Calculations on bromine substituting for oxygen (next to 2 Ta and 1 W) in O$_{4}$TaW (space group #65) (3.12% Br) with r2SCAN yield a cell length a of 7.142 Å, a unit-cell parameter b of 7.027 Å, a length of lattice vector c of 2.791 Å, an average distance from the dopant site to its 3 nearest neighbors of 2.369 Å and a relative change in volume per atom of 2.669 %.
With PBE, we obtain for a neutral nitrogen vacancy defect (site 3 of 5) in AlN$_{5}$Sc$_{3}$Y (space group #160) (30-atom cell, from the pure elements) (remark: doubtful) an E$_{form}$ of 2.66 eV.
With r2SCAN, we obtain for the α-CrO$_{4}$Sr$_{2}$ (001) surface (space group #139) (19.1 Å film) a magnetic moment of 0.29 μB/atom.
Calculations on ruthenium substituting for iridium in gamma-brass Ir$_{2}$Zn$_{11}$ (1 in 4) with PBE (remark: doubtful: it includes the strain energy of another functional's geometry) yield a substitution energy E$_{sub}$ of 0.58 eV.